DFT results

r²SCAN ΔSCF on r²SCAN+rVV10 geometries predicts that a surface Hf atom (bonded to 6 O, and to F of the adsorbate; 1.2 Å below the adsorbate-free surface's top heavy atom) beside reacted MoF6 (split into F4Mo (on Hf and O) and 2 × F (on Hf)) on bare monoclinic HfO2(001) (coverage 0.95 per nm²) (remark: its lab check passed, but had no case like this; the surface is metastable, as it has a lower form; its calibration, in a metal, may not carry over; other products may be lower; less sure for a transition metal in a compound) has a binding energy Eb of the hafnium 4f7/2 level with respect to the vacuum level of the surface without adsorbates (calibrated to one measured line) of 22.53 eV.